We ran DFT (r2SCAN) on trigonal Tb<sub>7</sub>Cu<sub>3</sub>Te<sub>12</sub> [P31m] (remark: 4f moments left out) and found that its net moment is 0.00 μB per atom.
We ran derived from displacements and Berry phases for the dielectric response (r2SCAN) on orthorhombic LiO<sub>2</sub> and found that its lowest polar vibration is 251 cm⁻¹.
When monoclinic V<sub>3</sub>O<sub>5</sub> [P2/c] is calculated with r2SCAN+U, with PBEsol+U's ε∞, the highest vibration at Γ, with the longitudinal shift is 745 cm⁻¹ and the largest principal refractive index is 3.41.
We ran DFT (r2SCAN) on a (20-1)-oriented monoclinic NbAs<sub>2</sub> surface [C2/m] and found that its surface energy is 1.10 J/m².
When orthorhombic La<sub>5</sub>Ge<sub>5</sub>Si<sub>2</sub> [Cmcm] is calculated with DFT (r2SCAN), the width of the hyperbolic range of photon energy is 0.00 eV, the chroma C* is 5, the lightness L* is 73, the redness a* is 2, the yellowness b* is 4 and the least plasma energy over polarisations is 1.50 eV.
When 4H-PbI<sub>2</sub> is calculated with optB86b-vdW, the density is 6.04 g/cm³ and the energy above competing phases is -630 meV/atom. Measurements on PbI2 (P-3m1) find a density of 6.16 g/cm³ (specific gravity).
When a (100)-oriented orthorhombic Y<sub>3</sub>Ru<sub>2</sub>Ga<sub>9</sub> surface [Immm] is calculated with DFT (r2SCAN), the work function is 4.24 eV.
We ran hybrid DFT (HSE06) on cubic Sr<sub>6</sub>PbO<sub>8</sub> [Fm-3m] and found that its volume is 17.6 Å³ per atom.
We ran rev-vdW-DF2 on trigonal Mo<sub>2</sub>TeSe<sub>3</sub> [P3m1] and found that its energy of formation is -0.55 eV per atom.
When Cr2MoO6 [P42/mnm] (temperature: 300) is calculated with Boltzmann equation in r2SCAN+U, the mean width of the phonons, as a share of their frequency, at 300 K by the Boltzmann equation in r2SCAN+U is 1.05 % and the share of the lattice thermal conductivity that is tunnelling between modes at 300 K by the Boltzmann equation in r2SCAN+U is 2.08 %.
We ran DFT (r2SCAN) on coesite (SiO2) [C2/c] and found that its bulk modulus is 105 GPa. Experimentally, it has a bulk modulus of 101 GPa (coesite).
When trigonal LiSb<sub>4</sub>Te<sub>7</sub> [P-3m1] is calculated with optB86b-vdW, the volume is 30.8 Å³ per atom.
When tetragonal Tb<sub>5</sub>Tl<sub>3</sub> [I4/mcm] is calculated with DFT (r2SCAN), the density is 10.24 g/cm³, the energy above competing phases is 4 meV/atom and the states at Fermi level is 0.50 per eV per atom.
We ran DFT (r2SCAN) on trigonal BaZnO<sub>2</sub> [P3<sub>1</sub>21] and found that its density is 5.79 g/cm³, its energy above competing phases is -11 meV/atom and its cohesive energy is 4.54 eV/atom.
When tetragonal YAgTe<sub>2</sub> [P-42<sub>1</sub>m] is calculated with DFT (r2SCAN), the electron-phonon coupling λ with 0.1 holes per atom in r2SCAN is 0.51, the logarithmic mean energy of the phonons that couple with 0.1 holes per atom in r2SCAN is 6.6 meV, the superconducting temperature by anisotropic theory with 0.1 holes per atom in r2SCAN is 0.9 K and the superconducting temperature with 0.1 holes per atom in r2SCAN is 0.9 K.
We ran r2SCANh on rhombohedral NdBi<sub>3</sub>O<sub>6</sub> [R3] (remark: 4f levels left out) and found that its calculated least direct gap is 3.66 eV and its calculated band gap with spin-orbit coupling is 3.05 eV.
We ran DFT (r2SCAN) on monoclinic Ba<sub>3</sub>PbBi<sub>2</sub>O<sub>9</sub> [C2/m] and found that its spin polarisation of the current, negative for the minority spin is 0.00 %, its lowest plasma frequency of any direction is 2.17 eV, its highest plasma frequency of any direction is 2.44 eV, its resistivity times mean free path is 61.0 10⁻¹⁶ Ω m², its resistivity times mean free path, along the best axis is 53.1 10⁻¹⁶ Ω m² and its resistivity times mean free path, along the worst axis is 67.5 10⁻¹⁶ Ω m².
When monoclinic Ag<sub>2</sub>CuMnO<sub>4</sub> [C2/m] is calculated with r2SCAN+U (remark: the magnetic order is undecided), the net moment is 0.00 μB per atom.
We ran DFT (r2SCAN) on rhombohedral Hf<sub>2</sub>MoAl<sub>3</sub> [R-3m] and found that its phonon-limited resistivity at 300 K along the best direction in r2SCAN is 22.63 μΩ cm, its ratio of the highest to the lowest resistivity by direction in r2SCAN is 2.16, its phonon-limited resistivity at 77 K by Ziman's formula in r2SCAN is 5.71 μΩ cm, its rise of the phonon-limited resistivity with temperature at 300 K in r2SCAN is 0.362 % per K, its Drude lifetime of the electrons at 300 K in r2SCAN is 9.3 fs and its plasma energy in r2SCAN is 3.86 eV.
When Ra5Nb2O10 [Cmc21] is calculated with r2SCANh, the calculated band gap is 3.74 eV.
When cubic Hf<sub>3</sub>SiO<sub>8</sub> [P-43m] is calculated with DD-r2SCANH with spin-orbit coupling, the excess of the least direct gap over the band gap by DD-r2SCANH is 0.03 eV.
We ran DFT (r2SCAN) on the (100) surface of Li5YS4 [P2/m] and found that its surface energy is 0.47 J/m².
We ran DFT (r2SCAN) on a (02-21)-oriented rhombohedral Sr<sub>3</sub>MgSi<sub>8</sub> surface [R32] and found that its surface energy is 0.75 J/m².
When monoclinic PtTe<sub>5</sub> [P2/m] is calculated with DFT (r2SCAN), the net moment is 0.00 μB per atom.